First-principles data

Within r²SCAN, CaMg2In4 [I4/mmm] is found to have a hyperbolic window width of 0.00 eV and an interband ε_2 averaged over 800–2500 nm of 45.

Within r2SCAN+rVV10, C₁₀H₈Br₄Cu₂S₈ [P2₁/c, no. 14] is found to have a hyperbolic window width of 0.28 eV and an interband ε_2 averaged over 800–2500 nm of 2.2.

Y₅Cu₂Sb (yttrium copper antimonide) [I4/mcm, no. 140] was studied in r²SCAN, where its hyperbolic window width equals 0.00 eV and its interband ε_2 averaged over 800–2500 nm equals 37.

Ca2Ag3AuGa4 [P-4m2] was studied in r²SCAN, where its hyperbolic window width equals 0.00 eV and its interband ε_2 averaged over 800–2500 nm equals 37.

the Sr-Pd-Sn compound SrPdSn [P6̄2m, no. 189] was studied in r²SCAN, where its hyperbolic window width equals 0.00 eV and its interband ε_2 averaged over 800–2500 nm equals 26.

Within r²SCAN, Sr2MgGa2 [C2/m] is found to have a hyperbolic window width of 0.00 eV and an interband ε_2 averaged over 800–2500 nm of 26.

the Y-Sc-Pt compound YSc₂Pt [Cmcm, no. 63] was studied in r²SCAN, where its hyperbolic window width equals 0.00 eV and its interband ε_2 averaged over 800–2500 nm equals 29.

La₂Ir₄Sn₃Ge (lanthanum iridium tin germanide) [P4̄m2, no. 115] was studied in r²SCAN, where its hyperbolic window width equals 0.00 eV and its interband ε_2 averaged over 800–2500 nm equals 34.

Within r²SCAN, Ca₂RhPt₃As₄ (calcium rhodium platinum arsenide) [P4̄m2, no. 115] is found to have a hyperbolic window width of 0.00 eV and an interband ε_2 averaged over 800–2500 nm of 32.

the Pt-Cd compound Pt₃Cd [Cmmm, no. 65] was studied in r²SCAN, where its hyperbolic window width equals 0.00 eV and its interband ε_2 averaged over 800–2500 nm equals 40.

Within r²SCAN, Sc₇Pd₂Se₂ (scandium palladium selenide) [Imm2, no. 44] is found to have a hyperbolic window width of 0.00 eV and an interband ε_2 averaged over 800–2500 nm of 29.

Within r²SCAN, the Mg-Ag-In compound Mg₇Ag₅In [Imm2, no. 44] is found to have a hyperbolic window width of 0.00 eV and an interband ε_2 averaged over 800–2500 nm of 90.

Within r²SCAN, SrPd₂SbAs [P4/nmm, no. 129] is found to have a hyperbolic window width of 0.00 eV and an interband ε_2 averaged over 800–2500 nm of 40.

C14 Laves phase Li₂Ca was studied in r²SCAN, where its hyperbolic window width equals 0.00 eV and its interband ε_2 averaged over 800–2500 nm equals 7.7.

the Ba-Ga-Bi compound Ba₂GaBi₅ [I4mm, no. 107] was studied in r2SCAN+rVV10, where its hyperbolic window width equals 0.00 eV and its interband ε_2 averaged over 800–2500 nm equals 31.

Within r²SCAN, the Sr-Ca-Ir compound SrCa₄Ir [Immm, no. 71] is found to have a hyperbolic window width of 0.00 eV and an interband ε_2 averaged over 800–2500 nm of 25.

Within r²SCAN, the Y-Pt-In compound YPt₂In₂ [P3̄m1, no. 164] is found to have a hyperbolic window width of 0.00 eV and an interband ε_2 averaged over 800–2500 nm of 15.

the Gd-Mg compound Gd₅Mg₃ [P4/mmm, no. 123] was studied in r²SCAN, where its hyperbolic window width equals 0.00 eV and its interband ε_2 averaged over 800–2500 nm equals 28.

Within r2SCAN+rVV10, Au₃Sn₂Sb₂ (gold tin antimonide) [C2/m, no. 12] is found to have a hyperbolic window width of 0.00 eV and an interband ε_2 averaged over 800–2500 nm of 54.

La4Zn3Al [R-3m] was studied in r²SCAN, where its hyperbolic window width equals 0.00 eV and its interband ε_2 averaged over 800–2500 nm equals 30.

Within r²SCAN, La2MgZr [P4/mmm] is found to have a hyperbolic window width of 0.00 eV and an interband ε_2 averaged over 800–2500 nm of 50.

the La-In-Al compound La₈InAl₂ [Immm, no. 71] was studied in r²SCAN, where its hyperbolic window width equals 0.00 eV and its interband ε_2 averaged over 800–2500 nm equals 50.

the Sc-Cu-Au compound Sc₄Cu₃Au [Pmmm, no. 47] was studied in r²SCAN, where its hyperbolic window width equals 0.00 eV and its interband ε_2 averaged over 800–2500 nm equals 21.

Within r²SCAN, Tm3Ir [Pnma] is found to have a hyperbolic window width of 0.00 eV and an interband ε_2 averaged over 800–2500 nm of 35.

the Pt-Cu-Ag compound Pt₂CuAg [R3̄m, no. 166] was studied in r²SCAN, where its hyperbolic window width equals 0.00 eV and its interband ε_2 averaged over 800–2500 nm equals 34.

the Ag-In-Sn compound Ag₃In₂Sn [Cmcm, no. 63] was studied in r²SCAN, where its hyperbolic window width equals 0.00 eV and its interband ε_2 averaged over 800–2500 nm equals 44.

Within r²SCAN, MgIr₂Ge (magnesium iridium germanide) [Cmcm, no. 63] is found to have a hyperbolic window width of 0.00 eV and an interband ε_2 averaged over 800–2500 nm of 26.

the Mg-Ni-Zn compound Mg₈NiZn₂ [C2/m, no. 12] was studied in r²SCAN, where its hyperbolic window width equals 0.00 eV and its interband ε_2 averaged over 800–2500 nm equals 44.

Within r²SCAN, the La-Au-Zn compound La₃Au₄Zn₄ [Immm, no. 71] is found to have a hyperbolic window width of 0.00 eV and an interband ε_2 averaged over 800–2500 nm of 45.

SrNiZn3 [Cmcm] was studied in r²SCAN, where its hyperbolic window width equals 0.00 eV and its interband ε_2 averaged over 800–2500 nm equals 39.

Within r²SCAN, the Nb-V-W-Mo compound NbVWMo₂ [P2₁/m, no. 11] is found to have a hyperbolic window width of 0.00 eV and an interband ε_2 averaged over 800–2500 nm of 41.

ZrTi2Ir2In3 [Amm2] was studied in r²SCAN, where its hyperbolic window width equals 0.00 eV and its interband ε_2 averaged over 800–2500 nm equals 51.